Simulation summary

When wurtzite Al0.75Sc0.25N with Ga on 33.3% of the cation sites (stress-free, one quasi-random Al20Ga16Sc12N48 cell, uniform polarization reversal through the layered hexagonal structure) is calculated with r²SCAN+rVV10 (remark: this method missed its lab check; real films switch at far lower fields), the intrinsic coercive field for forward switching, from the steepest slope of the energy path is 23.2 MV/cm and the intrinsic coercive field from the maximum slope of the switching path, backward is 22.9 MV/cm.
When an extra Al atom in amorphous Al3O3N (mean over cells' lowest sites) is calculated with DFT (r2SCAN) (remark: not checked against measurements; a learned potential made the glass; a charge between them is left out, as it didn't stay on the guest), the (+/3+) thermodynamic transition level above the valence band edge is 2.37 eV.